DFT results

* Ti2VGe2(101) surface (#127), film 6.2 angstroms in thickness: PBEsol DOS within ~0.2 eV of E_F 1.034 states/eV per atom
* Y2NiZn, slab cut parallel to the (110) plane, thickness ≈ 10 Å, Lu substituted for the outermost Y: vdW-DF-cx DOS within ~0.2 eV of E_F 0.662 states/eV per atom